Computed values

- Sc3Cu2 (space group I4/mmm), at 4 GPa: MACE-MPA-0 (machine-learned potential) volume 17.9 Å³/atom
- Au2SbTe (space group Amm2): MACE-MPA-0 (machine-learned potential) volume 25.5 Å³/atom
- VW (space group Fd-3m): PBEsol volume 14.3 Å³/atom
- tetragonal AgLa3 (space group P4/mmm): rMS-RPBEl density of states within about 0.2 eV of the Fermi level 1.418 states/eV per atom, mean Fermi velocity 3.016 10⁵ m/s